First-principles data

| crystal | symmetry | system | theory | nuclear quadrupole coupling constant (NQCC) of gallium-69 [MHz] | ∫(ρ↑ − ρ↓) dV over the atom's Voronoi cell [electrons] |
|---|---|---|---|---|---|
| wurtzite GaN | P63mc | (B_{Ga}–N_{i}) defect complex, charge 0, spin 1/2, about Cs symmetry, nucleus: Ga with 4 N at 1.91 to 2.01 Å, 2.41 Å from the atom with the most spin, mean of 2 alike | PBEsol on HSE06 geometries | 34.8 | 0.021 |